According to HSE06, an As vacancy with added H near the Al$_{2}$O$_{3}$/As-terminated GaAs(001) interface (0.7 Å inside the GaAs from interface 1, where its top As-terminated (001) surface meets Al$_{2}$O$_{3}$) (remark: one site in one model; the defect moves or rebonds away from this site; includes a wider rearrangement of the stack; its depth differs with its charge; not checked against measurements) has a binding energy (positive if bound) relative to interstitial H 7.3 Å into the GaAs (Fermi level at the VBM of GaAs) of 1.76 eV.